Computed values

- Al2WN4 in Fd-3m, cubic: r2SCAN computed band gap 3.0 eV
- La3ONS2 in C2/m, monoclinic: r2SCAN electronic permittivity by r2SCAN 5.59
- TaOs in Cmmm, orthorhombic: r2SCAN magnetic moment 0.0 μB per atom
- Ge7Si in P-43m, cubic: r2SCAN+rVV10 computed band gap 0.5 eV
- actinium oxybromide (AcOBr) in P4/nmm, tetragonal: PBEsol magnetic moment 0.0 μB per atom
- AgZnAl in Pnma, orthorhombic: a learned potential, quasi-harmonic to first order, on a structure that the potential relaxed and DFT didn't mean linear thermal expansion at 300 K by a learned potential 22.6 10⁻⁶/K, mean Grüneisen parameter at 300 K by a learned potential 2.39, thermal pressure coefficient at 300 K by a learned potential 5.96 MPa/K, thermal expansion along a at 300 K by a learned potential 14.0 10⁻⁶/K, thermal expansion along b at 300 K by a learned potential 36.6 10⁻⁶/K, thermal expansion along c at 300 K by a learned potential 17.2 10⁻⁶/K
- Li2WO4 in I41/amd: Boltzmann equation in r2SCAN share of the lattice thermal conductivity that is tunnelling between modes at 300 K by the Boltzmann equation in r2SCAN 21 %, mean width of the phonons, as a share of their frequency, at 300 K by the Boltzmann equation in r2SCAN 3.0 %
- AcAu in Cmcm, orthorhombic: anisotropic Eliashberg theory in PBEsol superconducting temperature by anisotropic Eliashberg theory 0.0 K